DFT results

trigonal PbZn7O8 (P3m1, trigonal), (0001) biaxial strain, ε = +3% by LDA -> theoretical E_gap 1.02 eV
orthorhombic Ti2Ag3Al3 (Pmmm, orthorhombic) by r²SCAN -> density of states within about 0.2 eV of the Fermi energy 0.689 states/eV per atom